TASK predicts that nitrogen on the oxygen site with added hydrogen near the interface of a-HfO2 on a-InGa3Zn2O8 (6.4 Å into the amorphous InGa3Zn2O8 from interface 1) (remark: one site in one model; shallow levels aren't counted; the passivant doesn't stay bonded at the defect; includes a wider rearrangement of the stack; its depth differs with its charge) has a stable charge state at the a-InGa3Zn2O8 VBM of 2 e and a stable charge state at the CBM of amorphous InGa3Zn2O8 of 0.00 e.

PBEsol on r2SCAN+rVV10 geometries gives a free-standing (001) film of 8 cation layers cut from tetragonal (P42/nmc) ZrO2 (indexed on a 3.6 × 3.6 × 5.2 Å cell, with 2 H2O taken up on each face per 26 Å² cell) (remark: the same calculation in r2SCAN+rVV10 missed its lab check; it may have no barrier to the lower form; only metastable) a surface energy (mean of both faces, relative to the crystal and free H2O at 0 K) of 0.10 J/m² and an E_ads per H2O on the clean slab (negative if exothermic) of -1.016 eV.

DFT-r2SCAN predicts that the Σ51 (117)[1-10] symmetric tilt grain boundary in diamond-cubic Ge (remark: may depend on the cell's size) has a radius of the largest empty sphere, measured to the nearest atom center of 3.12 Å.

DFT-r2SCAN gives an O atom (bonded to 2 In and 1 Zn; 3.66 Å from the defect) at an O vacancy holding one H (charge -1; as H on metal; the missing O was bonded to 2 In and 1 Zn; nearest metals In at 1.8 Å, In at 1.8 Å, Zn at 2.0 Å, Ga at 3.0 Å and Ga at 3.4 Å) in amorphous InGaZnO4 (cooled at 3 K/ps) (remark: such values missed their lab check; a learned potential made the glass; metals trap two of the electrons, and in HSE06 such forms are almost never as stable as charge +1) a ¹⁷O quadrupolar coupling constant C_Q of 4.62 MHz and an asymmetry parameter of the nuclear quadrupole interaction of 0.84.

DFT-r2SCAN predicts that HfCoP [Pnma] (r2SCAN structure, axes b < a < c) (remark: its Fermi surface is small, so slight doping could change this greatly) has a G/A (ballistic) across (001) of 0.0454 ×10¹⁵ S/m², a G/A (ballistic) across (100) of 0.0390 ×10¹⁵ S/m², a G/A (ballistic) across (010) of 0.0606 ×10¹⁵ S/m², a G/A (ballistic) across (110) of 0.0566 ×10¹⁵ S/m², a G/A (ballistic) across (101) of 0.0449 ×10¹⁵ S/m² and a G/A (ballistic) across (011) of 0.0583 ×10¹⁵ S/m².

ωB97M-V/SMD//B3LYP-D4 with 12 explicit outer waters gives H⁺ release from [Co(NH3)5(H2O)]³⁺ to form [Co(NH3)5(OH)]²⁺ in aqueous solution (remark: this method missed its lab check; the method's mean absolute error on like measurements is 1.6 log units) a pKa value at 25 °C of 3.9 and a standard reaction Gibbs energy at 25 °C of 22.5 kJ/mol.

transition-state theory on rev-vdW-DF2//r2SCAN+rVV10 (no better than guessing on published processes) gives the initial uptake of tetraisopropoxohafnium after the inhibitor aniline (100 Pa; a full layer wherever it stays) on bare W(110) versus amorphous Si3N4 with 4.3 NH2 and 4.3 NH per nm² (precursor at 10 Pa) (remark: this method missed its lab check on sticking probabilities; first steps on ideal surfaces, not a film's selectivity; one patch of a glass that a learned potential made; the slab has a lower form; this approach missed its lab check on selectivity; uptake on W(110) may be too high) a log10 of the uptake rate ratio of W(110) to Si3N4 at 150 °C of 0.1, a log10 of the uptake rate ratio of W(110) to Si3N4 at 250 °C of 1.2 and a log10 of the uptake rate ratio of W(110) to Si3N4 at 350 °C of 1.1.

DFT-r2SCAN predicts that an O atom (bonded to 3 In and 1 Zn; 3.63 Å from the defect) at an O vacancy (charge 0; the missing O was bonded to 4 In; nearest metals In at 1.7 Å, In at 1.9 Å, In at 2.4 Å, In at 2.7 Å and In at 3.6 Å) in amorphous In-Ga-Zn oxide (In:Ga:Zn = 2:1:1) (remark: not checked against measurements; a learned potential made the glass; with the core hole its sign may differ) has an initial-state O 1s binding energy relative to the average for oxygen in the defect-free film of 0.07 eV and an O 1s binding energy shift in the initial-state approximation, relative to the same atom without the defect of 0.24 eV.

HISS predicts that an O vacancy with added H near the interface of amorphous HfO2 on amorphous InGaZn4O7 (2.7 Å into the amorphous InGaZn4O7 from interface 1) (remark: one site in one model; includes a wider rearrangement of the stack; a lower structure may be missing; not checked against measurements) has a binding energy of H relative to a free H atom (positive if bound), Fermi level at the CBM of amorphous InGaZn4O7 of 2.61 eV.

rev-vdW-DF2 predicts that the reaction Al(N(CH3)2)(CH3)* → Al(N(CH3)2)* + CH3* on Al/Sc-terminated Al3Sc(111) has an Al–C distance in the transition state, breaking bond of 2.43 Å, a magnitude of the TS imaginary frequency with the slab atoms held fixed of 100 cm^-1, a q_ads(TS), net Bader charge of -0.79 e and a zero-point energy correction to the forward activation energy of -0.05 eV.

optB88-vdW//r2SCAN+rVV10 predicts that the reaction O-H* + Hf(NEtMe)4 → O-Hf(NEtMe)3* + HNEtMe (Hf(NEtMe)4 = tetrakis(ethylmethylamido)hafnium) at a full inhibitor layer of butylphosphonic acid (bound by BuPO3H2 + OH* → PC4H10O3* + H2O; 3.4 per nm²) on amorphous SiO2 with 4.1 OH/nm² (1.45 nm² cell) (remark: not checked against measurements; from a constrained structure, not a true saddle; one patch of a glass that a learned potential made; the slab has a lower form) has an energy of the transition state with respect to the separated reactants of 4.17 eV and an ETS − EIS, with the adsorbed state as initial state (IS) of 5.55 eV.

DD-PBE0 on r2SCAN+rVV10 geometries gives TiO2 crystallized in the anatase phase ((001) film strained 50% of the way to the lattice of SrRuO3, space group I41/amd) (remark: not checked against measurements) a calculated band gap of 3.31 eV.

vdW-DF2 gives pyrrole adsorbed on bare RuO2(110) (coverage 0.85 per nm², intact) (remark: the same calculation in r2SCAN+rVV10 missed its lab check) an adsorption energy (negative if bound) of -0.93 eV.

r2SCAN-D4//PBE0-D3(BJ) predicts that the gas-phase reaction AlEt3(C2H4) → AlEt3 + C2H4 (remark: this method missed its lab check; a ligand is only loosely held) has a bond-breaking enthalpy at 298 K of 38.1 kJ/mol.

DFT-HSE06 predicts that Zn(Cd) in zincblende CdS (with the pure elements as reservoirs) (remark: not checked against measurements) has a defect formation energy with EF halfway between the VBM and CBM of -0.31 eV, an equilibrium charge state for a mid-gap Fermi level of 0.00 e and an energy of formation for net charge 0 with the electron chemical potential at the VBM of -0.31 eV.

ωB97M-V//ωB97X-D3(BJ) predicts that the electron-induced heterolytic dissociation Mo(C6H6)(CO) → Mo(CO)⁻ + C6H6⁺ in the gas phase (remark: not checked against measurements; the double hybrid and the other functionals disagree; a ground state's spin is unsure; spin-contaminated) has a thermodynamic threshold (T = 0 K) of 10.90 eV.

harmonic transition-state theory on RPBE//rev-vdW-DF2 predicts that the elementary step BH3* + Cl* → BH2* + HCl* on Ir(111) (remark: only an estimate, as no saddle converged) has a log10 of the forward rate constant in s⁻¹ at 200 °C, per site at unit coverages of 4.3, a log10 of the forward rate constant in s⁻¹ at 300 °C, per site at unit coverages of 6.0, a log10 of the forward rate constant in s⁻¹ at 400 °C, per site at unit coverages of 7.1 and a log10 of the backward rate constant in site⁻¹ s⁻¹ at 300 °C and unit coverages of 12.5.

ωB97M-V/SMD//B3LYP-D4 predicts that the oxidative attack of H2O2 on the Si–Ge bond of the Si(SiH3)2(OH)–GeH3 cluster model of SiGe in water (3 further explicit waters, etchant at 1 mol/L, multistep oxidation) (remark: this method missed its lab check) has an electronic energy of the product complex relative to the isolated reactants of -488.0 kJ/mol.

r2SCAN+rVV10//rev-vdW-DF2 predicts that the surface reaction Al(CH3CH(CH2)CH3)2Cl(ads) → Al(CH3CH(CH2)CH3)Cl(ads) + CH3CH(CH2)CH3(ads) on Al3Ta(110) with Al termination (remark: the same calculation in rev-vdW-DF2 missed its lab check; the top lies below the separated reactants or products) has an Ea,app (from the gas-phase reactant) of -1.77 eV.

HISS + transition-state theory with a kT/h prefactor gives an As dangling bond (backed by one Al, one Ga and one In) near the interface of Al₂O₃ on As-terminated In₀.₅Ga₀.₅As(001) (1.1 Å into the In0.5Ga0.5As from interface 1, the upper As-terminated (001) face of In0.5Ga0.5As against Al2O3, total charge 0, reaction: As-H → bare As + H on a nearby anion) (remark: one path at one site in one model; not checked against measurements) a log10 of the ZPE-corrected forward rate constant in s⁻¹ at 125 °C of 1.7 and a log10 of the ZPE-corrected forward rate constant in s⁻¹ at 400 °C of 6.5.

DFT (LDA) gives wurtzite GaN with Sc on 41.7% of the cation sites, with the dopants confined to every second basal plane (stress-free, Ga28Sc20N48 cell, single domain) (remark: the same calculation in r2SCAN+rVV10 missed its lab check) a d33 of 11.8 pm/V, a d31 of -4.7 pm/V, a d15 of -5.5 pm/V and a thin-film piezoelectric coefficient d33,f along c, substrate-clamped of 6.64 pm/V.

PBEsol on r2SCAN+rVV10 geometries gives substitutional Sc on the Al site with a paired N vacancy at the 180° domain boundary on the (11-20) plane in wurtzite AlN (the armchair inversion boundary, charge +1, defect at (0.333, 0.667, 0) and (-0.333, 0.333, 0) of the non-polar parent's cell, one defect per 107 Å² of wall) (remark: not checked against measurements; uncorrected for its images' field, which can attract the wall) a binding energy of the defect to the domain wall, positive for attraction of 0.297 eV and an abs(E_domain 1 − E_domain 2) of the defect of 0.000 eV.

r2SCAN+rVV10 predicts that monolayer WSe2 with an adsorbed Re_4 cluster (lowest heaped or upright form) has a d_min(Re-Re) in the cluster of 2.21 Å, a closest contact with a surface Se atom of 2.36 Å, a Σq_Bader over the cluster atoms of 0.63 e, a Hirshfeld net spin population N↑ − N↓ of the cluster of 1.6 Bohr magnetons and a cluster–support adhesion energy, E_adh (gas-phase cluster fixed in the adsorbed geometry as reference, positive for binding) of 3.86 eV.

rev-vdW-DF2 predicts that the transition state for diffusion of O into the Al/Ir-terminated IrAl(110) surface (the most weakly bound atom of an adsorbed layer of 9.8 O atoms/nm² (5 per cell), with the others left on the surface, between its most stable site up to 2.15 Å deep and that 2.15 to 4.3 Å deep) (remark: the saddle leads to a state with a displaced host atom) has a wavenumber ν̃ of the lower of two localised O modes across the path in a static lattice of 542 cm^-1 and a higher frequency of the two O modes orthogonal to the reaction coordinate in a rigid host of 810 cm^-1.